First-principles data

PBEsol on HSE06 bands + SOC predicts that 2H-SnS2 has a hole mobility at 300 K (in the basal plane) of 5.865 cm²/(V s), a hole mobility at 300 K (along c) of 40.44 cm²/(V s), a hole mobility at 300 K (in the strained plane, on average) of 5.865 cm²/(V s) and a hole mobility at 300 K (normal to the strained plane) of 40.44 cm²/(V s).
PBEsol on HSE06 bands + SOC gives ordered Ga0.5Al0.5N (R-3m) a hole mobility at 300 K (in the basal plane) of 40.29 cm²/(V s), a hole mobility at 300 K (along c) of 45.71 cm²/(V s), a hole mobility at 300 K (in the strained plane, on average) of 43.00 cm²/(V s) and a hole mobility at 300 K (normal to the strained plane) of 40.29 cm²/(V s). Measurements on Ga0.5Al0.5N (alloy, wurtzite, P63mc) find a hole mobility of 2.7 cm²/(V s) (film, 2.2e+17 carriers per cm³, p-type, Mg-doped, on AlN/sapphire template).
PBEsol on HSE06 bands + SOC gives 2H-SiC a hole mobility at 300 K (in the basal plane) of 141.4 cm²/(V s), a hole mobility at 300 K (along c) of 120.6 cm²/(V s), a hole mobility at 300 K (in the strained plane, on average) of 141.4 cm²/(V s) and a hole mobility at 300 K (normal to the strained plane) of 120.6 cm²/(V s). In the lab, SiC (4H, P63mc) shows a hole mobility of 120 cm²/(V s) (in the basal plane, 298 K), a hole mobility of 120 cm²/(V s) (along c, 298 K) and a hole mobility of 120 cm²/(V s) (300 K, undoped).
PBEsol on HSE06 bands + SOC predicts that LiBC (P63/mmc) has a hole mobility at 300 K (in the basal plane) of 107.1 cm²/(V s), a hole mobility at 300 K (along c) of 107.7 cm²/(V s), a hole mobility at 300 K (along the stress) of 107.1 cm²/(V s) and a hole mobility at 300 K (across the stress, on average) of 107.4 cm²/(V s).
PBEsol on HSE06 bands + SOC gives GaAl2BN4 (I-42m) a hole mobility at 300 K (in the basal plane) of 52.19 cm²/(V s), a hole mobility at 300 K (along c) of 51.19 cm²/(V s), a hole mobility at 300 K (in the strained plane, on average) of 51.69 cm²/(V s) and a hole mobility at 300 K (normal to the strained plane) of 52.19 cm²/(V s).
PBEsol on HSE06 bands + SOC gives AlBN2 (R3m) a hole mobility at 300 K (in the basal plane) of 52.79 cm²/(V s), a hole mobility at 300 K (along c) of 11.16 cm²/(V s), a hole mobility at 300 K (in the strained plane, on average) of 31.97 cm²/(V s) and a hole mobility at 300 K (normal to the strained plane) of 52.79 cm²/(V s).
PBEsol on HSE06 bands + SOC gives GaBP2 (R3m) a hole mobility at 300 K (in the basal plane) of 701.3 cm²/(V s), a hole mobility at 300 K (along c) of 247.9 cm²/(V s), a hole mobility at 300 K (in the strained plane, on average) of 701.3 cm²/(V s) and a hole mobility at 300 K (normal to the strained plane) of 247.9 cm²/(V s).
PBEsol on HSE06 bands + SOC gives ordered Mg0.5Zn0.5Se (P3m1) a hole mobility at 300 K (in the basal plane) of 42.67 cm²/(V s), a hole mobility at 300 K (along c) of 18.88 cm²/(V s), a hole mobility at 300 K (in the strained plane, on average) of 42.67 cm²/(V s) and a hole mobility at 300 K (normal to the strained plane) of 18.88 cm²/(V s).